First-principles data

At the DFT (PBEsol) level, Zr6C2NSe3 [C2/m] shows a density of states within about 0.4 eV of the Fermi level of 0.400 states/eV per atom. At the DFT (PBEsol) level, IrRuCaSi2 [I-4m2] shows a density of states within about 0.4 eV of the Fermi level of 0.426 states/eV per atom. At the DFT (r2SCAN) level, Co7InMn4Si4 [Amm2] (middle pair) shows a density of states within about 0.4 eV of the Fermi level of 0.288 states/eV per atom, a spin polarisation near the Fermi level of 31.44 %, a net spin moment of the cell of 44.04 μB and a largest spin moment on one atom of 3.437 μB. At the BEEF-vdW level, Hf6MnVN2 [Amm2] shows a density of states within about 0.4 eV of the Fermi level of 0.856 states/eV per atom, a spin polarisation near the Fermi level of -11.85 % and a largest spin moment on one atom of 2.902 μB.